Calculated properties

| Crystal | Symmetry | System | Method | Remark | Result | measured |
|---|---|---|---|---|---|---|
| wurtzite AlAs | - | germanium at the aluminum position (Ge_Al), sublattice concentration 1/24 | r2SCAN0 | - | computed widest gap near the Fermi level 1.458 eV; computed gap between filled and empty levels 1.067 eV; largest spin moment on one atom 0.122 μB | undoped AlAs (cubic, F-43m): band gap = 2.16 eV (indirect) |
| MgZn | - | (100) film, approximately 8 Å in thickness, {11-20}-oriented with respect to the parent hexagonal axes | AM05 | - | work function 2.94 eV | - |
| La₃Al₁₁ | No. 12 | yttrium at the lanthanum position (Y_La) (site 2 of 2), sublattice concentration 1/6 | DFT (r2SCAN) | doubtful: it includes the strain energy of another functional's geometry | substitution energy 0.22 eV | - |
| In₅P₂As₂Sb(100) surface | No. 119 | thickness t = 6.5 Å | DFT-PBEsol | - | surface energy 0.59 J/m² | - |